Crystal	Case	Method	Remark	Result
amorphous Al$_{2}$O$_{3}$ with 7.2×10¹⁴ OH/cm²	reaction O-H* + Ru(EtCp)(dmpd) → O-Ru(dmpd)* + EtCpH (Ru(EtCp)(dmpd) = (2,4-dimethylpentadienyl)(ethylcyclopentadienyl)ruthenium), 1.11 nm² supercell, gas pressure 10 Pa	transition-state theory on HSE06-D3(BJ)//r2SCAN+rVV10	r2SCAN+rVV10 missed its lab check on sticking probabilities; crowded by its periodic images; one patch of a glass that a learned potential made; the slab has a lower form	log10 of net reaction events per site per second at 150 °C, disregarding competing reactions -14.9; log10 of net reaction events per site per second at 250 °C, disregarding competing reactions -10.6; log10 of net reaction events per site per second at 350 °C, disregarding competing reactions -8.2; log10 of net reaction events per site per second at 450 °C, disregarding competing reactions -6.6
clean W(110) surface	reaction [C4H9S]* + ZrCl4 → Cl* + [C4H9S]ZrCl3* at a full inhibitor layer of butanethiol (bound by BuSH → C4H9S* + ½ H2; 6.1 per nm²), less one molecule per cell,, 1.48 nm² supercell, gas pressure 10 Pa	transition-state theory on r2SCAN+rVV10	not checked against measurements; from a constrained structure, not a true saddle; the reference layer relaxed to a lower form; the top may be a constrained point on the way into the layer; with estimated vibrations	log10 of net reaction events per site per second at 150 °C, disregarding competing reactions -6.3; log10 of net reaction events per site per second at 250 °C, disregarding competing reactions -5.2; log10 of net reaction events per site per second at 350 °C, disregarding competing reactions -4.4